Calculated properties

Ti5VCrBi (Amm2) was studied in r2SCAN, where its net magnetic moment μ equals 0.1 Bohr magnetons per atom.
Within r2SCAN+D4, the Li2AgBi(100) surface (Pnma) is found to have a work function φ of 3.6 eV.
Within r2SCAN+U, YCrNbO6 (P2/c) is found to have a crystallographic density D_x of 5.29 g/cm3 and a signed distance to the hull of all other phases (positive above) of 49 meV/atom.
InAl3O6 (Pna21) was studied in r2SCAN, where its crystallographic density D_x equals 4.81 g/cm3, its signed distance to the hull of all other phases (positive above) equals 44 meV/atom and its crystal binding energy relative to isolated atoms equals 5.92 eV atom⁻¹.
Within derived from G0W0@HSE06, Sn3As8 (I2_13) (start: HSE06) is found to have a ΔE_g (G₀W₀ − HSE06) of 0.36 eV.
Ni2InGaO5 (C2/m) was studied in r2SCAN+U, where its mean atomic volume equals 11 Å3/atom.
the Ba6MgF14(10-11) surface (R-3) was studied in r2SCAN, where its surface energy equals 0.4 J m-2.
Within r2SCAN, AlPO3 (R3) is found to have a mean atomic volume of 16 Å3/atom.
Within r2SCAN+rVV10, ordered Hg0.4Zn0.6Te (Cmc2_1) is found to have a theoretical minimum direct band gap of 0.87 eV.
Within r2SCAN, the KTiS2(11-23) surface (R-3m) is found to have a surface energy of 0.3 J m-2.
Within r2SCAN, LaHfFe2 (Pmm2) is found to have a mean atomic volume of 20 Å3/atom.
Within r2SCAN, the (11-20) surface of Ni3AlSi2 (P6/mmm) (no spin) is found to have a surface energy of 2.0 J m-2.
Within r2SCAN, Ta4Si (P-1) is found to have a mean atomic volume of 17 Å3/atom.
Within a study of an altermagnet's splitting in HSE06 (with r2SCAN+U's k-mesh correction), Fe2O(AsO4) (Pnma) (remark: from a coarse k-mesh) is found to have a HSE06 mean altermagnetic band splitting of 0.001 eV.
NiCoIr2O6 (Pmn2_1) was studied in r2SCAN+U, where its highest magnetic moment on any atom equals 2.45 μ_B, its μ_0M_s equals 0.03 T, its absolute spin polarisation at the Fermi level equals 1 % and its magnetic energy difference ΔE = E_other − E_FM (lowest-energy other order) equals -59 meV per magnetic atom.
Ba2Mn3CuGe4 (P4/nmm) was studied in r2SCAN, where its net magnetic moment μ equals 0.0 Bohr magnetons per atom.